DFT results

r2SCAN+rVV10 gives a surface Si atom (bonded to Si and 2 Ge, and to C of the adsorbate; 0.7 Å below the adsorbate-free surface's top heavy atom) beside intact adsorbed CO on clean Si₀.₅Ge₀.₅(100)-p(2×2) with buckled dimers (adsorbate coverage of 0.82 per nm²) (remark: one random arrangement of the alloy) an internuclear distance of the silicon-silicon bond of 2.37 Å, a smallest bond length d(Si–Ge) of 2.43 Å, a longest Si-Ge bond distance of 2.53 Å and a bond length between surface Si and adsorbate C of 1.84 Å.
r2SCAN+rVV10 predicts that a surface Si atom (bonded to 3 Si, and to Si of the adsorbate; level with the adsorbate-free surface's top heavy atom) beside reacted SiH2 (turned into SiH3 (with H from the slab, on Si)) on H/Si(111) (1 ML, one H on each top Si) (adsorbate coverage of 0.87 per nm²) (remark: other products may be lower) has an internuclear distance of the silicon-silicon bond of 2.35 Å and a surface–adsorbate Si–Si bond distance of 2.34 Å.